Computed values

[DFT (r2SCAN)] La4Cu3Au (space group #25): La 5d projected DOS at the Fermi level (states/eV per La atom) = 1.04, La 4f projected DOS at the Fermi level (states/eV per La atom) = 0.11, Cu 3d projected DOS at the Fermi level (states/eV per Cu atom) = 0.066, Au 5d projected DOS at the Fermi level (states/eV per Au atom) = 0.057
[DFT (r2SCAN)] LaHfNi4Al2 (space group #187): La 5d projected DOS at the Fermi level (states/eV per La atom) = 1.21, La 4f projected DOS at the Fermi level (states/eV per La atom) = 0.089, Hf 5d projected DOS at the Fermi level (states/eV per Hf atom) = 0.80, Ni 3d projected DOS at the Fermi level (states/eV per Ni atom) = 0.41, Al 3p projected DOS at the Fermi level (states/eV per Al atom) = 0.57
[DFT (r2SCAN)] ZrFe4Zn8 (space group #139): Zr 4d projected DOS at the Fermi level (states/eV per Zr atom) = 1.05, Fe 3d projected DOS at the Fermi level (states/eV per Fe atom) = 1.05, Zn 3d projected DOS at the Fermi level (states/eV per Zn atom) = 0.017
[r2SCAN+U+rVV10] HgCrCl3 (space group #148): Hg 5d projected DOS at the Fermi level (states/eV per Hg atom) = 0.001, Cr 3d projected DOS at the Fermi level (states/eV per Cr atom) = 0.47, Cl 3p projected DOS at the Fermi level (states/eV per Cl atom) = 0.084
[DFT (r2SCAN)] TiCo4Al5 (space group P4/mmm): Ti 3d projected DOS at the Fermi level (states/eV per Ti atom) = 1.23, Co 3d projected DOS at the Fermi level (states/eV per Co atom) = 0.50, Al 3p projected DOS at the Fermi level (states/eV per Al atom) = 0.14
[DFT (r2SCAN)] La2Rh2Cu (space group #15): La 5d projected DOS at the Fermi level (states/eV per La atom) = 0.69, La 4f projected DOS at the Fermi level (states/eV per La atom) = 0.059, Rh 4d projected DOS at the Fermi level (states/eV per Rh atom) = 0.30, Cu 3d projected DOS at the Fermi level (states/eV per Cu atom) = 0.13
[DFT (r2SCAN)] MnFeRu2 (space group #123): Mn 3d projected DOS at the Fermi level (states/eV per Mn atom) = 0.42, Fe 3d projected DOS at the Fermi level (states/eV per Fe atom) = 0.46, Ru 4d projected DOS at the Fermi level (states/eV per Ru atom) = 0.77
[DFT (r2SCAN)] TiFe3C (space group #221): Ti 3d projected DOS at the Fermi level (states/eV per Ti atom) = 0.37, Fe 3d projected DOS at the Fermi level (states/eV per Fe atom) = 0.58, C 2p projected DOS at the Fermi level (states/eV per C atom) = 0.030